Computed values

Formula & Case & Functional & Remark & Na–O distance for the scissile bond (attacked to departing atom) [Å] & Distance of the molecule's nitrogen atom from the attacked sodium atom [Å] & Internuclear distance r from the transferred H to the N of the attacking molecule [Å] & Distance between the leaving O and the transferred H [Å] \\
\hline
a-Na₂Si₂O₅ & reaction Na-O + NH3 → Na-NH2 + H-O of one molecule with one Na-O bond, at one 2.2 Å bond picked for a low transition state and for a low product, with the attacked Na bonded to 3 O, and the leaving O to 1 Si and 2 Na at angles of 87° and 145° to the bond, in the product & r2SCAN+rVV10 & a learned potential made the glass; other bonds change too & 4.70 & 2.38 & 4.33 & 0.98 \\